Simulation summary

Task: estimate the PBE result for Nb_Ru× in Ti2TaNbRu4 (P4/mmm, no. 123) (supercell of 32 atoms).
Answer: mean outward shift of the defect site's first shell of neighbours -0.005 Å and largest shift of a host atom 0.039 Å

Task: estimate the PBE result for Va_Co× in IrCo2 (Immm, no. 71) (biaxially strained by +4.5% in the (010) plane, cell of 24 atoms).
Answer: mean outward shift of the defect site's first shell of neighbours -0.021 Å and largest shift of a host atom 0.135 Å

Task: estimate the PBEsol result for a neutral O vacancy (next to 2 Li and 4 Mg) in LiMg6MnO8 (P4/mmm) (32-atom cell).
Answer: mean outward shift of the defect site's first shell of neighbours 0.122 Å and largest shift of a host atom 0.140 Å

Task: estimate the PBE result for Va_Li× (next to 5 Li, 3 N and 1 O) in Li16Nb2N8O (R-3, no. 148) (supercell of 27 atoms).
Answer: mean outward shift of the defect site's first shell of neighbours -0.107 Å and largest shift of a host atom 0.411 Å

Q: What does PBEsol give for Va_O× (site 2 of 4) in ScTaO4 (scandium orthotantalate) (Pc, no. 7) (supercell of 24 atoms)?
A: The mean outward shift of the defect site's first shell of neighbours is 0.005 Å and the largest shift of a host atom is 0.099 Å.

Q: What does r²SCAN give for Va_Ni× in RbNiCl3 (rubidium nickel trichloride) (P63/mmc, no. 194) (supercell of 30 atoms)?
A: The mean outward shift of the defect site's first shell of neighbours is 0.167 Å and the largest shift of a host atom is 0.235 Å.

Task: estimate the r²SCAN result for Va_O× (site 3 of 3) in BIBO (BIBO) (supercell of 30 atoms).
Answer: mean outward shift of the defect site's first shell of neighbours -0.313 Å and largest shift of a host atom 0.428 Å

Q: What does PBEsol give for Va_Ga× in InGaPAs (R3m, no. 160) (supercell of 28 atoms)?
A: The mean outward shift of the defect site's first shell of neighbours is -0.584 Å and the largest shift of a host atom is 2.184 Å.

Task: estimate the PBEsol result for Co_Sb× in TiCoSb (titanium cobalt antimonide) (R3m, no. 160) (-2% biaxial epitaxial strain on (111) (ordered-phase indexing), 24-atom simulation cell).
Answer: mean outward shift of the defect site's first shell of neighbours -0.095 Å and largest shift of a host atom 0.134 Å

Task: estimate the PBEsol result for a neutral B vacancy in Fe2B (I4/mcm) (24-atom cell).
Answer: mean outward shift of the defect site's first shell of neighbours -0.015 Å and largest shift of a host atom 0.044 Å

Task: estimate the r²SCAN result for Sc_Ga× (site 1 of 2) in Sc3InGa2N6 (Cm, no. 8) (supercell of 24 atoms).
Answer: mean outward shift of the defect site's first shell of neighbours 0.035 Å and largest shift of a host atom 0.084 Å

Q: What does PBEsol give for Va_Ti× (site 2 of 2) in BaSrTi2O6 (BST 50/50) (R3m, no. 160) (supercell of 30 atoms)?
A: The mean outward shift of the defect site's first shell of neighbours is 0.203 Å and the largest shift of a host atom is 0.413 Å.

Q: What does PBE give for Va_O× (site 3 of 3) in ordered Mg0.75Zn0.25O (P4/mmm, no. 123) (biaxially strained by +1.6% in the (001) plane, cell of 32 atoms)?
A: The mean outward shift of the defect site's first shell of neighbours is -0.026 Å and the largest shift of a host atom is 0.275 Å.

Task: estimate the PBE+D3(BJ) result for Va_In× (next to 1 Ga and 3 Se) in In2Ga2S3Se (P3m1, no. 156) (supercell of 32 atoms).
Answer: mean outward shift of the defect site's first shell of neighbours 0.069 Å and largest shift of a host atom 1.254 Å

Task: estimate the r²SCAN result for Sb_Al× (next to 4 Sb) in Ga3Al2As2Sb3 (Cm, no. 8) (supercell of 30 atoms).
Answer: mean outward shift of the defect site's first shell of neighbours 0.249 Å and largest shift of a host atom 0.376 Å

Q: What does PBE give for Va_Co× (next to 6 Co, 1 Ge and 6 Si) in ordered CoGe0.25Si0.75 (R3, no. 146) (supercell of 32 atoms)?
A: The mean outward shift of the defect site's first shell of neighbours is -0.032 Å and the largest shift of a host atom is 0.122 Å.

Task: estimate the LDA result for Va_N× (site 4 of 4) in alpha-trisilicon tetranitride (supercell of 28 atoms).
Answer: mean outward shift of the defect site's first shell of neighbours -0.086 Å and largest shift of a host atom 0.086 Å

Task: estimate the PBEsol result for Nb_Ti× in HfTiNbN3 (I4mm, no. 107) (supercell of 30 atoms).
Answer: mean outward shift of the defect site's first shell of neighbours 0.046 Å and largest shift of a host atom 0.077 Å

Task: estimate the PBEsol result for Va_F× in rutile-type vanadium difluoride (biaxially strained by +0.5% in the (001) plane, cell of 24 atoms).
Answer: mean outward shift of the defect site's first shell of neighbours -0.093 Å and largest shift of a host atom 0.122 Å

Task: estimate the PBE result for a neutral As vacancy in SrNi2As2 (I4/mmm) (25-atom cell).
Answer: mean outward shift of the defect site's first shell of neighbours 0.551 Å and largest shift of a host atom 0.556 Å

Q: What does PBE give for Va_Ge× (6-fold site) in ordered Pt2Ge1.5Si1.5 (P-6m2, no. 187) (supercell of 30 atoms)?
A: The mean outward shift of the defect site's first shell of neighbours is 0.024 Å and the largest shift of a host atom is 0.054 Å.

Task: estimate the PBE result for Va_Ge× (next to 2 Cr, 5 Ge and 3 Mo) in MoCr2Ge6 (C222, no. 21) (supercell of 36 atoms).
Answer: mean outward shift of the defect site's first shell of neighbours -0.090 Å and largest shift of a host atom 0.330 Å

Task: estimate the PBEsol result for a neutral Al vacancy (site 3 of 3) in InGa2Al3N6 (P3m1) (36-atom cell).
Answer: mean outward shift of the defect site's first shell of neighbours 0.299 Å and largest shift of a host atom 0.323 Å

Q: What does r²SCAN give for Va_B× (site 1 of 3) in YB4 (yttrium tetraboride) (P4/mbm, no. 127) (supercell of 40 atoms)?
A: The mean outward shift of the defect site's first shell of neighbours is 0.036 Å and the largest shift of a host atom is 0.262 Å.

Task: estimate the PBE+D3(BJ) result for a neutral S-on-Sb antisite (6-fold site) in Sb2SSeTe (R3m) (35-atom cell).
Answer: mean outward shift of the defect site's first shell of neighbours -0.017 Å and largest shift of a host atom 0.216 Å

Q: What does rVV10 give for Va_Mo× in ordered W0.5Mo0.5Te2 (P-6m2, no. 187) (supercell of 24 atoms)?
A: The mean outward shift of the defect site's first shell of neighbours is -0.053 Å and the largest shift of a host atom is 0.078 Å.

Task: estimate the PBEsol result for a neutral Ga-on-P antisite in AlGa3AsP3 (R3m) (32-atom cell).
Answer: mean outward shift of the defect site's first shell of neighbours 0.067 Å and largest shift of a host atom 0.150 Å

Q: What does PBE give for Hf_Fe× in C15 HfFe2 (supercell of 24 atoms)?
A: The mean outward shift of the defect site's first shell of neighbours is 0.067 Å and the largest shift of a host atom is 0.085 Å.

Task: estimate the PBE result for a neutral P vacancy in Al2AsP (P3m1) (36-atom cell).
Answer: mean outward shift of the defect site's first shell of neighbours -0.197 Å and largest shift of a host atom 0.538 Å

Q: What does PBEsol give for a neutral Na vacancy (next to 1 Bi, 10 Na and 3 Tl) in Na6TlBi (R-3m) (32-atom cell)?
A: The mean outward shift of the defect site's first shell of neighbours is -0.196 Å and the largest shift of a host atom is 1.067 Å.

Q: What does PBEsol give for a neutral Te-on-Sn antisite in SnTe (R-3m) (under +0.75% of biaxial strain in the (0001) plane, 32-atom cell)?
A: The mean outward shift of the defect site's first shell of neighbours is 0.058 Å and the largest shift of a host atom is 0.059 Å.

Task: estimate the rev-vdW-DF2 result for Se_Mo× in TiMoSe2Te2 (P3m1, no. 156) (supercell of 24 atoms).
Answer: mean outward shift of the defect site's first shell of neighbours 0.183 Å and largest shift of a host atom 0.241 Å